Task: estimate the HSE06 hybrid DFT result for a Si atom (bonded to 1 H at 1.48 Å and 3 Si at 2.32 to 2.33 Å; bonded to the added H; 2.1 Å into the Si from the interface) at a Si vacancy with added 2 H (charge -1; spin moment 1 μB; 3.4 Å into the Si from the interface) in a stack of SiO$_2$ on (001) silicon (model 3) (remark: one small model of the interface).
Answer: ground-state IAO charge of Si -0.02 e

Task: estimate the HSE06 hybrid DFT result for an added Si atom (bonded to 1 O at 1.62 Å and 3 Si at 2.23 to 2.37 Å; 0.3 Å into the amorphous SiO2 from the interface) at Si on C's site (charge +1; spin moment 1 μB; 0.3 Å into the amorphous SiO2 from the interface) in a stack of SiO$_2$/4H-SiC(1-100) (remark: one small model of the interface).
Answer: ground-state IAO charge of Si 0.54 e